When La2Au9Zn3 in C222 is calculated with r²SCAN, the energy of formation is -0.56 eV/atom.

When Rb2LaPuSe4 in P2/m is calculated with r2SCAN+rVV10, the energy of formation is -1.95 eV/atom.

We ran r2SCAN+U on Ni3RhO6 in R-3 and found that its energy of formation is -0.93 eV/atom.

When CeGdOs2P2O2 in P4mm is calculated with r²SCAN, the energy of formation is -2.05 eV/atom.